Simulation summary

rSCAN gives trigonal InGa3SeS3 (P3m1) an effective mass of electrons of 0.19 m₀.

GGA-PBE predicts that monoclinic HZO (HfZrO4) (Pc) has an effective mass of electrons of 2.57 m₀.